DFT results

Zn<sub>4</sub>SO<sub>3</sub> (space group Pm-3m) by DFT (PBEsol) (remark: doubtful: the cell and its end members may not have kept one structure) → ΔH<sub>mix</sub> relative to ZnO (Fm-3m) and ZnS (Fm-3m) 182.9 meV/atom